{"compound": "2H-tungsten(IV) sulfide", "system": "interstitial Ti (Ti(i))", "method": "r2SCAN+rVV10", "Bader charge of the Ti atom in charge state +2 [e]": 1.49, "Bader charge of the Ti atom in charge state +1 [e]": 1.32, "Bader charge of the Ti atom in charge state 0 [e]": 1.31}
{"compound": "hexagonal cadmium monosulfide", "system": "interstitial Ti (Ti(i))", "method": "r2SCAN+rVV10", "Bader charge of the Ti atom in charge state +3 [e]": 1.70, "Bader charge of the Ti atom in charge state +2 [e]": 1.42, "Bader charge of the Ti atom in charge state +1 [e]": 1.27}
{"compound": "BN", "space_group": "F-43m", "system": "interstitial Ti", "method": "DFT-r2SCAN", "remark": "this charge state isn't settled", "Bader charge of the Ti atom in charge state +1 [e]": 1.35}
{"compound": "single Ti adatom on 4% biaxially tensile-strained freestanding monolayer 2H-MoS2", "method": "DFT-HSE06", "remark": "such sites, shapes and spins missed their lab check", "Ti Bader charge, charge state +1 [e]": 1.39, "N_↑ − N_↓ (q = 0) [μ_B]": 0.0, "d_min(Ti–S) in charge state 0 [Å]": 2.13, "Ti Bader charge, charge state 0 [e]": 1.48}
{"compound": "orthorhombic ordered Hf0.5Zr0.5O2", "space_group": "No. 65", "system": "interstitial Ti (Ti(i))", "method": "DFT-r2SCAN", "remark": "this charge state isn't settled", "Bader charge of the Ti atom in charge state 0 [e]": 1.35}
{"compound": "B20 ruthenium monosilicide", "system": "interstitial Ti (Ti(i))", "method": "DFT-r2SCAN", "remark": "the guest may have taken a host atom's site; may be far off, from a poor partition", "Bader charge of the Ti atom in charge state +2 [e]": 1.43}
{"compound": "fluorinated anatase TiO2(101), with 10.3 F per nm²", "system": "top Ti atom (originally bonded to 4 O and 2 F) carrying 3 CH3 (the surface has 3 F fewer), 1.16 nm² cell", "method": "r2SCAN+rVV10", "remark": "a state may be metastable", "Bader charge of the Ti atom [e]": 2.02, "total ligand charge from Bader analysis [e]": -1.14, "Ti atom outward displacement [Å]": 0.54, "shortest titanium–surface bond length [Å]": 1.98, "number of bonds still linking the Ti atom to the surface": 4}
{"compound": "ceria (CeO2)", "space_group": "Fm-3m", "system": "Ti on Ce's site", "method": "DFT-r2SCAN", "Bader charge of the Ti atom in charge state +4 [e]": 2.31, "Bader charge of the Ti atom in charge state +3 [e]": 2.31, "Bader charge of the Ti atom in charge state +2 [e]": 2.32, "Bader charge of the Ti atom in charge state 0 [e]": 2.31}
{"compound": "alpha-quartz germanium(IV) oxide", "system": "interstitial Ti (Ti(i))", "method": "DFT-r2SCAN", "Bader charge of the Ti atom in charge state +4 [e]": 2.35, "Bader charge of the Ti atom in charge state +2 [e]": 2.30, "Bader charge of the Ti atom in charge state +1 [e]": 2.01, "Bader charge of the Ti atom in charge state 0 [e]": 2.31}
{"compound": "β-trisilicon tetranitride", "system": "interstitial Ti (Ti(i))", "method": "DFT-r2SCAN", "Bader charge of the Ti atom in charge state +3 [e]": 1.82, "Bader charge of the Ti atom in charge state +2 [e]": 1.50, "Bader charge of the Ti atom in charge state +1 [e]": 1.03, "Bader charge of the Ti atom in charge state 0 [e]": 0.81, "Bader charge of the Ti atom in charge state -1 [e]": 0.62}
{"compound": "alpha-GeTe", "space_group": "R3m", "system": "interstitial Ti", "method": "r2SCAN+rVV10", "Bader charge of the Ti atom in charge state +4 [e]": 1.44, "Bader charge of the Ti atom in charge state +3 [e]": 1.38}